Q: What does r2SCAN give for Pd_Be in zinc-blende BeS (F-43m, No. 216) (substitution level 1/27)?
A: The net spin moment of the cell is 2 μB and the largest spin moment on one atom is 0.786 μB.

Task: estimate the r²SCANh result for CsFeI4 (P1, No. 1).
Answer: net spin moment of the cell 20 μB and largest spin moment on one atom 3.845 μB

Q: What does r²SCAN+rVV10 give for Sn_As (site 1 of 2) in Rb2As2SSe3 (P1, No. 1) (substitution level 1/8)?
A: The net spin moment of the cell is 1 μB and the largest spin moment on one atom is 0.169 μB.

Q: What does PBEsol give for Sc_Mo (site 4 of 5) in a sheet of ordered MoSe1.6Te0.4 (10% Sc-doped) (remark: doubtful)?
A: The net spin moment of the cell is 0.333 μB and the largest spin moment on one atom is 0.123 μB.

Task: estimate the LDA result for a neutral Pb-on-S antisite in MgPb2S2Se (P-3m1) (24-atom cell) (remark: doubtful: the moment doesn't fit the electron count, so bands are partly filled on this k-mesh).
Answer: net spin moment of the cell 1.611 μB and largest spin moment on one atom 0.773 μB

Task: estimate the MVS result for Ti_Mg in orthorhombic MgSiO3 perovskite (substitution level 1/8).
Answer: net spin moment of the cell 2.001 μB and largest spin moment on one atom 1.634 μB

Q: What does SOGGA give for Sn_Ni in La2CoNiO6 (R-3, No. 148) (substitution level 1/4) (remark: doubtful: the moment doesn't fit the electron count, so bands are partly filled on this k-mesh)?
A: The net spin moment of the cell is 7.703 μB and the largest spin moment on one atom is 1.256 μB.

Task: estimate the HSE06 result for O substituting for C in YCoC (P42/mmc) (1 in 8) (remark: doubtful).
Answer: net spin moment of the cell 13.75 μB